Calculated properties

Compound & Symmetry & System & expt. & Theory & Theoretical electronic band gap [eV] \\
\hline
AlIn$_{2}$As$_{3}$ & Cmc2$_{1}$ & - & - & HSEsol & 1.1 \\
In$_{5}$P$_{4}$Sb & I$\bar{4}$ & - & - & evGW0@r2SCAN & 1.1 \\
ScAgSSe & Cm & - & - & r²SCAN & 1.0 \\
V$_{2}$RbCsN$_{4}$ & F$\bar{4}$3m & +1% axial strain in the [110] direction & - & MS1 & 0.8 \\
Sr$_{3}$V$_{2}$O$_{8}$ (strontium orthovanadate) & R$\bar{3}$m & biaxial ε$_{∥}$ = -2.4%, (0001) plane & unstrained Sr3V2O8 (rhombohedral, R-3m): optical gap = 3.85 eV (fundamental absorption boundary, optical absorption) & DD-RSH-CAM & 7.2 \\
TiHf$_{3}$O$_{8}$ & C2/m & -2.4% equibiaxial strain in (001), other strain components zero & - & RS-DDH & 4.8 \\
Sn (elemental tin) & P$\bar{6}$2m & - & Sn (α): band gap = 0.0 eV (0 K, direct) & DFT-LDA & 0.0 \\
Zn$_{2}$CdBe$_{2}$S$_{5}$ & R3m & - & - & HSE & 3.2 \\